{"formula": "NaLi3", "sg": "Fm-3m", "xc": "PBEsol", "bulk modulus [GPa]": 12}
{"formula": "OsS2", "sg": "Pnnm", "xc": "PBEsol", "bulk modulus [GPa]": 192}
{"formula": "sphalerite ZnSe", "xc": "PBEsol", "bulk modulus [GPa]": 66, "measured": "bulk modulus = 62 GPa (zincblende, ultrasonic)"}
{"formula": "RhPtNiAl3", "sg": "P4mm", "xc": "SevenNet-l3i5 (machine-learned potential)", "bulk modulus [GPa]": 183}
{"formula": "chalcopyrite GaAlAs2", "xc": "PBEsol", "bulk modulus [GPa]": 71}
{"formula": "YCo3B2", "sg": "P6/mmm", "xc": "PET-OMAD-S (machine-learned potential)", "bulk modulus [GPa]": 208}
{"formula": "2H-Si", "xc": "PBEsol", "bulk modulus [GPa]": 94, "measured": "Si (diamond, Fd-3m): bulk modulus = 99 GPa"}
{"formula": "β-GaN", "xc": "SevenNet-0 (machine-learned potential)", "bulk modulus [GPa]": 183, "measured": "GaN (wurtzite, P63mc): bulk modulus = 187 GPa (bulk material, high-pressure X-ray diffraction)"}
{"formula": "TiNbMoRu", "sg": "F-43m", "xc": "r2SCAN", "bulk modulus [GPa]": 222}
{"formula": "3C-GaP", "xc": "PBEsol", "bulk modulus [GPa]": 85, "measured": "bulk modulus = 88.7 GPa (zincblende)"}
{"formula": "alpha-LiMgN", "sg": "F-43m", "xc": "LDA", "bulk modulus [GPa]": 113}
{"formula": "NbW3", "sg": "Fm-3m", "xc": "PBEsol", "bulk modulus [GPa]": 291}